compound & symmetry & method & energy of formation [eV/atom] \\
\hline
CoAlTeO6 & C2/c & r2SCAN+U & -1.7 \\
CuAu3Zn4 & R-3m & r²SCAN & -0.2 \\
Ag3SeS & P-1 & r²SCAN & -0.1 \\
TlHgO & C2/m & r2SCAN+rVV10 & -0.5 \\
Rb2AuI & R-3m & r2SCAN+rVV10 & -0.9 \\
IrP3O9 & Cc & r²SCAN & -1.9 \\
Pd9PtAl2 & P4/mmm & r²SCAN & -0.4 \\
LiYZn2Ge2 & P-3m1 & r²SCAN & -0.5 \\